Computed values

We ran scalar-relativistic ωB97M-V on an isolated pair of neutral Be and Al atoms (lowest electronic state found, spin-unrestricted) (remark: unlike r2SCAN's) and found that its twice the total spin projection (2S_z) at 0.7 Å is 1, its twice the total spin projection (2S_z) at 0.8 Å is 1, its twice the total spin projection (2S_z) at 0.9 Å is 1, its twice the total spin projection (2S_z) at 1 Å is 1, its twice the total spin projection (2S_z) at 1.1 Å is 1 and its twice the total spin projection (2S_z) at 1.8 Å is 1. When the removal of one surface atom as SiF4(g) on rearranged NH2/NH-terminated amorphous Si3N4 after adsorption of 5.2 HF/nm² (1.16 nm^2 surface supercell) is calculated with rev-vdW-DF2//r²SCAN+rVV10 (remark: not checked against measurements; a rebuilt layer, which a real surface needn't reach; an upper bound; one patch of a glass that a learned potential made), the lowest removal energy found among the sites, with any ligands supplied by the surface is 6.78 eV. When Hg on Zr's site in monoclinic ZrO2 (space group P21/c) (net spin 0 μB at charge 0 and 1 μB at charge -1, in a metastable form at charge -1) is calculated with HISS (remark: one charge is never the lowest (negative U); such barriers missed their lab check, and real ones can be far lower), the classical electron trapping barrier from configuration-coordinate potential energy curves, defect charge 0 before capture is 0.00 eV and the electron capture barrier from Marcus theory (initial charge state 0) is 0.00 eV. We ran ωB97M-V/SMD//B3LYP-D4 on the second transition state in the aqueous cleavage of the Si-Ge bond of SiH(GeH3)F-GeH3 (a cluster model of SiGe) by HF (3 further explicit waters, etchant at 1 mol/L, associative path; at this point: Si-Ge breaks) and found that its Si–Ge(leaving group) Wiberg bond index is 0.37, its IAO charge on the central Si atom is 1.22 e and its leaving-germanium IAO charge is -0.27 e. When adsorbed SiCl4 on bare Re(0001) (molecular adsorption, coverage 0.95 nm⁻²) is calculated with rev-vdW-DF2 (remark: at best metastable, as a reacted form is lower in r2SCAN+rVV10), the shortest Cl-Re bond length between adsorbate and surface is 2.84 Å. We ran ωB97M-V//ωB97X-D3(BJ) on the gas-phase reaction NHF⁻ (weakly bound complex) → NF⁻ + H (remark: not checked against measurements) and found that its energy of dissociation at 0 K is 4.12 eV. When [Co(C6H4O2)(H2O)4](aq) ⇌ [Co(C6H4O2)(OH)(H2O)]⁻(aq) + 2 H2O + H⁺(aq) (ligand, in any protonation state: catecholate) is calculated with r²SCAN-D4/SMD//B3LYP-D4 with 12 explicit outer waters (remark: the same calculation in ωB97M-V/SMD missed its lab check; the method's mean absolute error on like measurements is 2.6 log units), the ionisation constant pKa at 25 °C is 12.2. We ran DFT (r2SCAN) on a Zn atom (bonded to 5 O; 2.83 Å from the defect) at interstitial H (charge +1; as a hydroxyl; nearest metals In at 2.6 Å, Zn at 2.6 Å, Ga at 2.7 Å, In at 2.8 Å and Zn at 2.8 Å) in low-density a-InGaZnO4 model with ρ = 5.24 g·cm⁻³ (remark: not checked against measurements; a learned potential made the glass; without the cell's charged background, about 0.2 eV higher per unit of positive charge; with the core hole its sign may differ) and found that its Zn 1s binding energy shift without final-state effects, relative to the Zn average in the defect-free film is -0.11 eV and its Zn 1s binding energy shift in the initial-state approximation, relative to the same atom without the defect is 0.34 eV. We ran ωB97M-V//ωB97X-D3(BJ) on the gas-phase dissociation GeCl2(OMe) → GeCl(OMe) + Cl (remark: not checked against measurements) and found that its bond dissociation energy (BDE) at 0 K is 1.78 eV. When perovskite BaZrO3 ((111) film at +2% biaxial strain, space group R-3c, pseudocubic axes a ≤ b ≤ c) is calculated with r²SCAN+rVV10 (remark: this method missed its lab check; r2SCAN+rVV10 missed a lab check of how strain shifts anatase's soft mode), the soft-mode wavenumber along a is 92 1/cm, the wavenumber of the soft transverse optical phonon polarised along b is 92 1/cm, the soft-mode frequency (E ∥ c) is 92 1/cm, the soft-mode fraction of the ionic dielectric constant along a is 0.43, the relative weight of the soft mode in the phonon part of the permittivity (E ∥ b) is 0.33 and the soft-mode fraction of the ionic dielectric constant along c is 0.33. We ran HSE06 ΔSCF on an O atom (bonded to 1 H at 0.96 Å, 2 Zn at 1.97 to 2.08 Å and 1 In at 2.22 Å; bonded to the added H; 2.9 Å into the amorphous InGaZn4O7 from the interface) at Al on Zn's site with added H (charge +2; 2.2 Å into the amorphous InGaZn4O7 from the interface) in a stack of a-Al2O3 on a-InGaZn4O7 (remark: atoms' shifts narrowly missed their lab check; one small model of the interface; includes a wider rearrangement of the stack) and found that its change in the same atom's O 1s binding energy on introducing the defect is 2.52 eV. We ran r²SCAN on HSE06 geometries on a substitutional Cr impurity at the In site in bixbyite indium sesquioxide (space group Ia-3) (defect charge +1, spin quantum number 1, In lattice site coordinated to 6 O, ⟨d⟩ = 2.19 Å, point symmetry approx. C2) and found that its total net spin on chromium atoms is 2.03 electrons, its total net spin on indium atoms is 0.04 electrons and its total net spin on oxygen atoms is -0.07 electrons.